rev-vdW-DF2 predicts that a single Zn adatom on clean Ge(100)-p(2×2) with buckled dimers (remark: the same calculation in r2SCAN+rVV10 missed its lab check on metal adatoms) has an Ead, free-atom reference (negative for exothermic adsorption) of -0.857 eV.

RPBE gives a Fe monomer on W(100) (remark: the same calculation in r2SCAN+rVV10 missed its lab check on metal adatoms) an Ead, free-atom reference (negative for exothermic adsorption) of -4.353 eV.